compound & space group & case & functional & remark & result \\
\hline
cadmium(II) telluride (CdTe) & F-43m & (111) nanotwin three interplanar spacings thick, for the two interfaces together & DFT (r2SCAN) & - & expansion normal to the fault 0.022 Å; step in an electron's potential energy across the fault (going towards the cation face) 0.015 eV \\
Al$_{2}$O$_{3}$ on the In-terminated (001) face of InP & - & P atom (bonded to 4 In at 2.55 to 2.56 Å; 8.0 Å into the InP from the interface) in a stack & hybrid DFT (HSE06) & one small model of the interface & intrinsic-atomic-orbital (IAO) charge of P (ground state) -0.32 e \\
dissociation of adsorbed MoOI into MoO* and I* on Si-terminated t-MoSi$_{2}$(112) (tetragonal) & - & - & RPBE//rev-vdW-DF2 & this method puts whole depositions too far uphill & reaction energy (each species adsorbed separately) 0.14 eV \\
bare Si(100) p(2x2) slab with tilted dimers & - & one impact of a neutral 5 eV Cl atom, 0° off-normal, 0 K slab, initial line of flight 1.79 Å from Si in the top layer and 0.84 Å from Si at z = 1.4 Å, depth z positive into the slab from the outermost host atom & r²SCAN molecular dynamics & one trajectory, not a mean & kinetic energy of the slab (at 1.3 fs) 0.00 eV; kinetic energy of the slab (at 12.4 fs) 0.01 eV; kinetic energy of the slab (at 22.9 fs) 0.05 eV; kinetic energy of the slab (at 32.8 fs) 0.13 eV; kinetic energy of the slab (at 43.2 fs) 0.75 eV; kinetic energy of the slab (at 45 fs) 1.25 eV \\
bare Mo(110) & - & reaction MoO2(acac)2 → C10H13MoO6* + H* (by C-H scission; MoO2(acac)2 = bis(acetylacetonato)dioxomolybdenum) at a full inhibitor layer of acetic acid (bound by AcOH → C2H3O* + O* + ½ H2; 3.9 per nm²), 1.54 nm² cell & optB88-vdW//r²SCAN+rVV10 & not checked against measurements & transition-state energy (relative to the separated reactants) 0.58 eV; activation barrier (from the adsorbed state) 3.32 eV; shift of the transition-state energy by the inhibitor (inhibited less uninhibited surface, each at its best site) 6.32 eV; reaction energy (from the separated reactants to the adsorbed products) 0.04 eV \\
palladium (Pd) & Fm-3m & interstitial S diffusion, exposed to S$_{2}$ at 1 bar, extrapolated from infinite dilution, ignoring compound formation & PBEsol + harmonic transition-state theory on rescaled r²SCAN geometries and vibrations & not checked against measurements; run without spin, though r2SCAN would give the crystal moments & log10 of the permeability in atoms/(m s) (800 °C) 14.0 \\
the gas-phase reaction HfCpCl3 + Si(OOH)(OSiH3)3 → Hf(OOSi(OSiH3)3)CpCl2 + HCl & - & second reactant: a molecular model of a hydroperoxide; surface modeled: silica & transition-state theory with Eckart tunneling on ωB97M-V//ωB97X-D3(BJ) & not checked against measurements; another of the model's groups binds in the highest saddle, which may lie too low; overstated, as the saddle lies below the reactants & log10 of the reaction probability per collision (100 °C, high-pressure limit) -6.2; log10 of the reaction probability per collision (200 °C, high-pressure limit) -6.7; log10 of the reaction probability per collision (300 °C, high-pressure limit) -7.0; log10 of the reaction probability per collision (400 °C, high-pressure limit) -7.2 \\
reaction GeBrI$_{2}$(g) → GeBrI(g) + I(g) & - & - & CCSD(T)//ωB97X-D3(BJ) & not checked against measurements & bond dissociation energy at 0 K 0.91 eV \\
diamond-cubic Ge & Fd-3m & Au on Ge's site, net spin 0 μB at charge +1 and 1 μB at charge 0 & HISS + one-dimensional multiphonon theory with HSE06 coupling & the spin is unsure; from an extrapolated curve; such values missed their lab check badly, and real capture can be far faster & direct multiphonon capture cross-section at 300 K (hole capture at charge 0) 2.7e-14 cm² \\
amorphous In-Ga-Zn-O (In:Ga:Zn = 10:1:1) & - & Ga atom (bonded to 4 O; 3.25 Å from the defect) at interstitial H (charge +1; as a hydroxyl; nearest metals In at 2.5 Å, In at 2.6 Å, Zn at 2.8 Å, In at 3.1 Å and Ga at 3.3 Å) & DFT (r2SCAN) & not checked against measurements; a learned potential made the glass; without the cell's charged background, about 0.2 eV higher per unit of positive charge; with the core hole its sign may differ & initial-state Ga 1s binding-energy shift (relative to its element's mean in the defect-free film) 0.00 eV; initial-state Ga 1s binding-energy shift (relative to the same atom without the defect) 0.08 eV \\
CaRh$_{2}$Si$_{2}$ & I4/mmm & after r2SCAN structural relaxation & r²SCAN + Boltzmann transport with a constant mean free path & not checked against measurements & transverse orbital magnetoresistance Δρ/ρ (averaged over three axes, with field times mean free path at 100 T nm) 0.57 %; transverse orbital magnetoresistance Δρ/ρ (averaged over three axes, with field times mean free path at 1000 T nm) 16 %; longitudinal orbital magnetoresistance Δρ/ρ (averaged over three axes, with field times mean free path at 100 T nm) 0.16 %; longitudinal orbital magnetoresistance Δρ/ρ (averaged over three axes, with field times mean free path at 1000 T nm) 7.8 % \\
HfO$_{2}$:(Lu,Ta) in the polar Pca2₁ phase, on 12.5% and 12.5% of cation sites respectively & - & unstressed, disorder represented by a single Hf$_{24}$Lu$_{4}$Ta$_{4}$O$_{64}$ quasirandom cell & r²SCAN+rVV10 & - & mean static permittivity (at fixed strain) 21.9; static permittivity along the long axis a (at fixed strain) 19.6; static permittivity along b (at fixed strain) 24.0; static permittivity along the polar axis c (at fixed strain) 22.1 \\
fluorinated β-Ga$_{2}$O$_{3}$ (010) surface with an F coverage of 11.6 nm⁻² & - & reaction GaBr2* + F* → Ga vacancy + GaFBr2(g) at a top Ga atom (originally bonded to 3 F and 2 O), 1.37 nm² slab cell & RPBE//r²SCAN+rVV10 & not checked against measurements; a state may be metastable; the surface is metastable, as it has a lower form & desorption energy of the etch product 1.43 eV \\
wurtzite AlN with Zn on 12.5% of the cation sites and Si on 12.5% of the cation sites & - & stress-free, one quasi-random Al36Zn6Si6N48 cell, single domain & DFT-PBEsol & the same calculation in r2SCAN+rVV10 missed its lab check & piezoelectric constant d33 5.2 pm/V; piezoelectric constant d31 -2.3 pm/V; piezoelectric constant d15 -3.4 pm/V; piezoelectric constant d33,f of a clamped film (along c) 3.78 pm/V \\
amorphous In-Ga-Zn-O (In:Ga:Zn = 4:2:3) & - & Zn atom (bonded to 5 O at 2.01 to 2.22 Å), sample 1, generated by quenching, no defect introduced & DFT (r2SCAN) & such values missed their lab check; a learned potential made the glass & quadrupole coupling C_Q of ⁶⁷Zn -11.3 MHz; field-gradient asymmetry η 0.49 \\
bimolecular gas-phase exchange SiF$_{4}$ + SiH$_{2}$Cl$_{2}$ → SiClF$_{3}$ + SiH$_{2}$ClF & - & - & r²SCAN-D4//ωB97X-D3(BJ) & not checked against measurements & activation enthalpy at 298 K (from separated reactants, singlet path) 146.4 kJ/mol \\